crystal & symmetry & functional & remark & energy of formation [eV/atom] & measured \\
\hline
Ta2C & Pnma & DFT (r2SCAN) & - & -0.72 & Ta2C (P-3m1): formation enthalpy -210 kJ/mol (298.15 K) \\
V$_{3}$B$_{2}$ & #127 & hybrid DFT (HSE06) & doubtful: it includes the strain energy of another functional's geometry & -0.89 & formation enthalpy -303.76 kJ/mol (298 K) \\
Mn$_{3}$B$_{4}$ & #71 & SevenNet-l3i5 (machine-learned potential) & - & -0.44 & formation enthalpy -236.4 kJ/mol (orthorhombic, 298 K) \\
GdPdSb & #186 & hybrid DFT (HSE06) & doubtful: it includes the strain energy of another functional's geometry & -1.28 & - \\
CdZnS$_{2}$ & #8 & hybrid DFT (HSE06) & - & -0.87 & - \\
Ta3Nb4CN6 & P3m1 & LAK & doubtful: it includes the strain energy of another functional's geometry & -1.12 & - \\
HfTiV$_{2}$O$_{8}$ & #65 & DFT (r2SCAN) & - & -3.03 & - \\
In$_{3}$GaAsSb$_{3}$ & #160 & SevenNet-l3i5 (machine-learned potential) & - & -0.14 & - \\
Sc$_{4}$NiPt$_{3}$Se$_{14}$ & #166 & PET-OMat-S (machine-learned potential) & - & -0.84 & - \\
W$_{6}$Si$_{3}$CN$_{2}$ & #3 & LAK & doubtful: it includes the strain energy of another functional's geometry & 0.12 & - \\
Ca$_{2}$Mg$_{3}$Ag & #194 & r2SCAN-L & doubtful: it includes the strain energy of another functional's geometry & -0.17 & - \\
FePd$_{4}$Co$_{2}$Pt$_{2}$ & #12 & hybrid DFT (HSE06) & doubtful: it includes the strain energy of another functional's geometry & -0.32 & - \\
Y$_{2}$Pd$_{2}$Au & #127 & hybrid DFT (HSE06) & doubtful: it includes the strain energy of another functional's geometry & -1.02 & - \\
AgCu9 & Pmmm & r2SCAN-L & doubtful: it includes the strain energy of another functional's geometry & 0.04 & - \\
Ag$_{2}$CuSn & #59 & PET-OMat-S (machine-learned potential) & - & 0.04 & - \\
HfZrTaSe$_{6}$ & #146 & DFT (LDA) & doubtful: it includes the strain energy of another functional's geometry & -1.14 & - \\